Within r²SCAN, Ca2RhCu in P21/m is found to have a principal component of the electric field gradient at the rhodium site of 4.13 ×10²¹ V/m², a Rh quadrupolar asymmetry parameter ηQ of 0.20, a principal component of the electric field gradient at the copper site of -3.95 ×10²¹ V/m², a Cu quadrupolar asymmetry parameter ηQ of 0.65, a Cu quadrupolar coupling magnitude of 21.0 MHz and a Cu NQR frequency ν_NQR (highest line) of 11.2 MHz.
Within r2SCAN+rVV10, triclinic C₁₅H₁₄O₅S in P-1 is found to have a shortest C–H distance of 1.08 Å, a shortest C–O distance of 1.22 Å, a dNN(C–C) of 1.38 Å and a shortest O–S distance of 1.43 Å.